Computed values

According to AM05, SnGe4Te5 (Cm) (+2.4% biaxial strain in the (001) plane) (remark: doubtful: the k-points may have missed a band edge, or a crossing of bands) has a hole effective mass mh* harmonically averaged over directions of 0.135 m0.
At the r2SCAN level, GeSi5C5Sn (Pm) (+2% biaxial strain in the (001) plane) shows a D(E) averaged from about 0.4 eV below to about 0.4 eV above EF of 0.095 states/eV per atom.
According to PET-OMAD-S (machine-learned potential), In2GaSb3 (P3m1) (remark: without LO-TO splitting) has an ω_max(Γ) of 201 cm^-1.
At the PBE level, Ti2CaSrO6 (I-42m) shows a formation energy from the elements of -3.1 eV per atom.
At the MACE-MPA-0 (machine-learned potential) level, Al3Cu2Ir (Fmm2) shows a lowest optical-branch frequency at the BZ center (negative for an imaginary mode) of -44.96 cm^-1.
At the rev-vdW-DF2 level, ZnEu2Se3 (I4/mmm) shows a formation energy from the elements of -1.5 eV per atom.
At the PET-OMat-S (machine-learned potential) level, In2Al3As5 (R3m) shows a lowest optical-branch frequency at the BZ center (negative for an imaginary mode) of 34.91 cm^-1.
According to PBEsol, NbHfN2 (P-6m2) has a cell volume per atom of 11 Å^3/atom.
According to r2SCAN+rVV10, Nb2ZrHfN4 (Pmm2) (+2% isotropic strain within the (001) plane) has a theoretical band-gap energy of 0.0 eV.
According to PBE, BaPbO2 (P4/mmm) (remark: doubtful) has a mean clamped-ion dielectric constant of 8.473.
According to PBE, IrSr2O4 (I4/mmm) has a formation energy from the elements of -1.9 eV per atom.
According to LDA (VWN), AlTlNi2 (P4/mmm) has a D(E) averaged from about 0.2 eV below to about 0.2 eV above EF of 0.477 states/eV per atom and a mean Fermi speed of 6.520 10⁵ m/s.